With LAK, we obtain for Hf1 O6 Sr2 Ti1 (P4/mmm) (remark: doubtful: it includes the strain energy of another functional's geometry) a ΔHf of -3.62 eV per atom.